Computed values

| Compound | System | Method | Remark | Average displacement of the anions with respect to the cations [Å] | Average dynamical charge per anion along the switching path [e] |
|---|---|---|---|---|---|
| polar orthorhombic (Pca21) ZrO2 with Ba on 6.25% of the cation sites and W on 6.25% of the cation sites | stress-free, one quasi-random Zr28Ba2W2O64 cell, uniform polarization reversal through the tetragonal structure | r²SCAN+rVV10 | the tetragonal structure is distorted | 0.442 | -1.96 |
| ZrO₂ (Pca2₁) | (011) thin film, -3% biaxial misfit strain, collective polarization reversal with O²⁻ moving across the cation layers, via space group Pbcm | r²SCAN+rVV10 | - | 0.659 | -1.99 |
| polar orthorhombic (Pca21) Hf0.5Zr0.5O2 with Ce on 12.5% of the cation sites | (001) film at -2% biaxial strain, one quasi-random Hf14Zr14Ce4O64 cell, uniform polarization reversal with oxygen crossing the cation planes, through Pbcm | r²SCAN+rVV10 | - | 0.745 | -1.99 |
| anion-doped polar o-Hf₀.₅Zr₀.₅O₂ with 3.12% of the anion sites occupied by N and 1.56% of the O sites vacant as charge compensation | uniform switching through the tetragonal structure, (111) film, ε_biax = +2%, one quasirandom Hf₁₆Zr₁₆O₆₁N₂ cell | r²SCAN+rVV10 | - | 0.495 | -1.95 |